Computed values

With optB88-vdW//rev-vdW-DF2, we obtain for Al(hfac)Cl2 adsorbed on Al/Cu-terminated θ-CuAl2(101) (hfac: hexafluoroacetylacetonate) (remark: the same calculation in rev-vdW-DF2 missed its lab check on binding energies; the surface itself rearranges) a harmonic ΔG_ads at 200 °C, 10 Pa of -0.49 eV, a harmonic ΔG_ads at 300 °C, 10 Pa of -0.19 eV and a harmonic ΔG_ads at 400 °C, 10 Pa of 0.11 eV.
Calculations on Al(CH3)2Cl adsorbed on Al/Cu-terminated η2-CuAl(001) (axes b < c < a) with r²SCAN+rVV10//rev-vdW-DF2 (remark: the same calculation in rev-vdW-DF2 missed its lab check on binding energies) yield a harmonic ΔG_ads at 200 °C, 10 Pa of -0.44 eV, a harmonic ΔG_ads at 300 °C, 10 Pa of -0.16 eV and a harmonic ΔG_ads at 400 °C, 10 Pa of 0.12 eV.